Simulation summary

We ran r2SCAN on LaCm4N5 in I4, No. 79 and found that its net moment is 28 μB per formula unit, its magnetisation is 1.97 T and its spin polarisation at Fermi level is 87 %.